Calculated properties

Calculations on the point defect V_{C} in 3C-SiC (F4̄3m) (3C polytype, charge +1, spin 1/2, about Cs symmetry, nucleus: Si with 3 C at 1.86 to 1.90 Å, 3.04 Å from the atom with the most spin) with r2SCAN on HSE06 geometries yield a Voronoi spin population of the atom of 0.145 electrons.

With DD-PBE0 on HSE06 geometries, we obtain for the point defect N_{Ge} in Ge (at the measured lattice, charge 0, spin 1/2, about C3v symmetry, nucleus: Ge with 1 N at 2.12 Å and 3 Ge at 2.49 to 2.50 Å, with the most spin, mean of 3 alike) (remark: probably depends on the cell's size; sensitive to the k-mesh) a Voronoi spin population of the atom of 0.076 electrons.

Calculations on interstitial O next to interstitial O in α-quartz SiO2 (P3221) (charge +1, spin 1/2, about C2 symmetry, nucleus: Si with 4 O at 1.60 to 1.64 Å, 2.75 Å from the atom with the most spin, mean of 2 alike) with HSE06 hybrid DFT yield a Voronoi spin population of the atom of 0.000 electrons.

With r2SCAN on HSE06 geometries, we obtain for the V_{N}–F_{O} center in Si₂N₂O (Cmc2₁) (charge +1, spin 1/2, about C1 symmetry, nucleus: Si with 1 O at 1.62 Å and 3 N at 1.71 to 1.72 Å, 2.92 Å from the atom with the most spin) (remark: this charge is never the stable one) a Voronoi spin population of the atom of 0.009 electrons.

With PBEsol on HSE06 geometries, we obtain for the Niᵢ–Al_{Si} center in Si (charge 0, spin 1/2, about Cs symmetry, nucleus: Si with 4 Si at 2.34 to 2.36 Å, 4.48 Å from the atom with the most spin, mean of 2 alike) a Voronoi spin population of the atom of 0.020 electrons.

Calculations on a vacancy of Si in beta-Si3N4 (P63/m) (charge 0, spin 1, about Cs symmetry, nucleus: Si with 4 N at 1.73 to 1.74 Å, 4.38 Å from the atom with the most spin, mean of 2 alike) with HSE06 hybrid DFT yield a Voronoi spin population of the atom of 0.002 electrons and a local p-channel spin population (PAW-sphere projection) of 0.002 electrons.

With PBEsol on HSE06 geometries, we obtain for the Hᵢ–Al_{Hf} center in m-HfO₂ (charge +1, spin 1/2, about C1 symmetry, nucleus: Hf with 7 O at 2.02 to 2.25 Å, 2.2 Å from the atom with the most spin) (remark: a lower, rearranged state exists) a Voronoi spin population of the atom of -0.005 electrons.

With PBEsol on HSE06 geometries, we obtain for interstitial F in InGaZnO4 (P2/m) (Ga and Zn ordered in rows, charge 0, spin 1/2, about Cs symmetry, nucleus: F with 2 Zn at 1.93 Å and 1 Ga at 2.03 Å, part of the defect, 2.31 Å from the atom with the most spin) a Voronoi spin population of the atom of 0.036 electrons.

With DD-PBE0 on HSE06 geometries, we obtain for interstitial P in zinc-blende InP (F-43m) (charge 0, spin 1/2, about Cs symmetry, nucleus: P with 1 P at 2.13 Å and 3 In at 2.52 to 2.62 Å, 2.13 Å from the atom with the most spin) a Voronoi spin population of the atom of 0.194 electrons.

With r2SCAN on HSE06 geometries, we obtain for the point defect Siᵢ in zinc-blende Si₀.₅Ge₀.₅ (an ordered alloy, charge -1, spin 1/2, about C1 symmetry, nucleus: Si with 4 Ge at 2.38 to 2.40 Å, 5.17 Å from the atom with the most spin, the lower in isotropic coupling's size of 2 such) (remark: the state is in doubt; probably depends on the cell's size) a Voronoi spin population of the atom of 0.012 electrons.

Calculations on the point defect Gaᵢ in GaP (charge +2, spin 1/2, about Td symmetry, nucleus: P with 4 Ga at 2.34 to 2.37 Å, 5.96 Å from the atom with the most spin, mean of 12 alike) with r2SCAN on HSE06 geometries yield a Voronoi spin population of the atom of 0.010 electrons.

With r2SCAN on HSE06 geometries, we obtain for the point defect V_{Mg} in MgO (charge 0, spin 1, about D4h symmetry, nucleus: O with 5 Mg at 2.01 to 2.06 Å, 3.05 Å from the atom with the most spin, mean of 4 alike) (remark: HSE06, which gave the structure, may spread the hole too far) a Voronoi spin population of the atom of 0.084 electrons.

With PBEsol on HSE06 geometries, we obtain for the point defect Si_{N} in AlN (charge +2, spin 3/2, about C3v symmetry, nucleus: Si with 4 Al at 2.39 to 2.42 Å, part of the defect and with the most spin) a Voronoi spin population of the atom of 1.343 electrons.

Calculations on the point defect Cu_{Ga} in monoclinic Ga₂O₃ (charge -1, spin 1/2, on the Ga site with 6 O at a mean 2.00 Å, about C1 symmetry, nucleus: Cu with 6 O at 1.95 to 2.25 Å, part of the defect and with the most spin) with DD-PBE0 on HSE06 geometries yield a Voronoi spin population of the atom of 0.805 electrons.

Calculations on C on O's site in rutile SnO2 (P42/mnm) (charge -1, spin 1/2, about C2v symmetry, nucleus: Sn with 5 O at 2.06 to 2.12 Å and 1 C at 2.08 Å, 2.08 Å from the atom with the most spin, mean of 3 alike) with r2SCAN on HSE06 geometries yield a Voronoi spin population of the atom of 0.000 electrons.

With PBEsol on HSE06 geometries, we obtain for Fe on Ti's site in rutile TiO2 (P42/mnm) (charge -2, spin 2, about D2h symmetry, nucleus: Fe with 6 O at 2.04 to 2.10 Å, part of the defect and with the most spin) a Voronoi spin population of the atom of 3.550 electrons.